Simulation summary

We ran LDA on Bi2 F12 Mg1 (#2) and found that its CBM effective mass is 0.98 m₀.

We ran PET-MAD-S 1.6 (machine-learned potential) on the (100) surface of Ag2B2SSe3 (C2) (9.0 Å film) and found that its γ_surf is 0.5 J m-2.

We ran r2SCAN+rVV10 on nickel replacing titanium (next to 9 Pd and 5 Ti) in Pd5 Ti3 (#123) (1 of 12 replaced) and found that its substitutional energy is 1.0 eV.

When As2 Au4 Ba1(100) surface (#12) (8.0 Å slab) is calculated with r2SCAN+D3(BJ)-ATM+SOC, the electron work function is 4.5 eV.

When Cu1 Ga1 Pt2 (#139) is calculated with PET-MAD-S 1.6 (machine-learned potential), the modulus of rigidity (Hill average) is 67.93 GPa, the Hill-averaged Young's modulus is 181.9 GPa, the c11 is 269.1 GPa, the c12 is 174.0 GPa, the c13 is 147.2 GPa and the c33 is 230.8 GPa.

We ran HISS on Al2 Ga2 In1 P5(010) surface (#8) (7.8 Å slab) and found that its calculated energy band gap is 2.3 eV.

We ran PBEsol on Ba1 Cu1 Mn1 Se3(110) surface (#63) (3.8 Å slab) and found that its calculated energy band gap is 0.2 eV.

When Au1 Pd2 Pt1(11-20) surface (#12) (6.9 Å slab) is calculated with vdW-DF2, the N(E) within ~0.2 eV of E_F is 1.481 states/eV per atom.

We ran r2SCAN+rVV10 on neutral antisite rhodium on the scandium sublattice in Ni1 Rh1 Sc1 Zn1 (#216) (32 atoms per supercell, pure elements as reference) and found that its formation energy E_f is 2.2 eV.

When a thin film exposing the (111) face of In2 N1 Ti6 (around 10 Å in thickness, indices relative to the ordered structure's axes, outermost In exchanged for Fe) is calculated with LDA, the N(E) within ~0.2 eV of E_F is 1.426 states/eV per atom, the near-E_F spin polarization is 3.47 % and the largest local magnetic moment (spin contribution) is 0.195 μB.

When Hg1 K2 Te2 (#12) is calculated with LDA, the hole effective mass (harmonic mean over directions) is 0.952 m₀.

When Rb2SrZn2S4 (C2/m) is calculated with revTPSS, the calculated energy band gap is 2.4 eV.

When In1 Pd2 Sb1 (#14) is calculated with vdW-DF3-opt1, the N(E) within ~0.4 eV of E_F is 0.307 states/eV per atom.

We ran HSE06 on neutral antisite aluminum on the antimony sublattice in Al4 As1 P2 Sb1 (#38) (32-atom supercell) and found that its calculated largest E_g near the Fermi energy is 0.324 eV, its calculated energy of the lowest unoccupied state relative to the highest occupied state is 0.324 eV, its total magnetization of the cell is 0.000 μB and its largest local magnetic moment (spin contribution) is 0.000 μB.

We ran HSE06 on the (100) surface of Ag2HgGeTe4 (I-42m) (6.3 Å film) and found that its electron affinity (EA) is 4.1 eV.

We ran HISS on the (010) surface of Ca2AlSi (Amm2) (15.5 Å film) and found that its electron work function is 3.4 eV.

When germanium replacing gallium (next to 12 Ga) in Ag1 Ga7 (#225) (1 of 28 replaced) is calculated with rev-vdW-DF2 (remark: doubtful), the N(E) within ~0.4 eV of E_F is 0.427 states/eV per atom.

We ran r2SCAN on a neutral W-on-Mo antisite (site 2 of 3) in Ta2W2Mo3P7 (P3m1) (56-atom cell) (remark: doubtful) and found that its N(E) within ~0.4 eV of E_F is 0.343 states/eV per atom.

When scandium replacing titanium in Cu4 Pt1 Ti1 (#216) (1 of 4 replaced) is calculated with r2SCAN-L, the N(E) within ~0.4 eV of E_F is 0.505 states/eV per atom.

As measured, undoped Ag2CdGeS4 (orthorhombic) has a band gap of 2.32 eV. We ran HISS on Sn substituting for Ge in Ag2CdGeS4 (Pmn21) (1 in 4) and found that its calculated largest E_g near the Fermi energy is 2.282 eV and its calculated energy of the lowest unoccupied state relative to the highest occupied state is 2.282 eV.

We ran GAM on mercury replacing gallium in Ga1 Ni9 V2 (#123) (1 of 4 replaced) and found that its N(E) within ~0.4 eV of E_F is 0.998 states/eV per atom, its near-E_F spin polarization is 15.72 % and its largest local magnetic moment (spin contribution) is 0.340 μB.

When Hg2CuTi-type CrFe2Ga is calculated with PBEsol (remark: doubtful), the calculated energy band gap is 0.0 eV.

We ran PBEsol on a thin film exposing the (11-20) face of La1 Pd2 Sb2 Zr1 (around 9 Å in thickness, indices relative to the ordered structure's axes, outermost La exchanged for Ce) and found that its electron work function is 3.8 eV.

We ran r2SCAN on Y2Rh3PdIn2 (P3m1) and found that its N(E) within ~0.4 eV of E_F is 0.576 states/eV per atom.

We ran SevenNet-l3i5 (machine-learned potential) on Ag1 Ba1 Pb1 (#63) and found that its mean atomic volume is 35 Å3/atom.

We ran HSE06 on Te substituting for Ca in Ca2SnO4 (Pbam) (1 in 8) and found that its a is 5.796 angstrom, its lattice parameter b is 9.870 angstrom, its lattice constant c is 3.269 angstrom and its relative change in volume per atom is 2.634 %.

We ran PET-OMat-S (machine-learned potential) on Co7 Ni2 (#162) and found that its frequency of the lowest Γ-point optical mode (negative values denote imaginary frequencies) is 124.4 cm^-1.

When the (110) surface of HgZnTe2 (I-42d) (11.1 Å film) is calculated with MS-B86bl, the electron affinity (EA) is 3.9 eV.

When Al1 Sn1 V6 (#200) is calculated with r2SCAN, the N(E) within ~0.4 eV of E_F is 1.361 states/eV per atom.

When Cu2 Mg1 Zn4 (#166) is calculated with HISS, the N(E) within ~0.2 eV of E_F is 0.154 states/eV per atom.

When As4 Ca1 Cu4 F4 Pb3 (#107) is calculated with MS-PBEl (remark: doubtful: it includes the strain energy of another functional's geometry), the formation enthalpy is -1.0 eV atom⁻¹.

When a thin film exposing the (001) face of F8 Ni2 Pt1 (around 8 Å in thickness, indices relative to the ordered structure's axes, outermost F exchanged for Cl) is calculated with HSE06, the largest local magnetic moment (spin contribution) is 1.774 μB.